DFT results

## Y4ClF3, sheet
SevenNet-0 (machine-learned potential) results
remark: doubtful: the cell and its end members may not have kept one structure
enthalpy of mixing from the two-dimensional end members YCl and YF of the same structure type: -6.994 meV atom⁻¹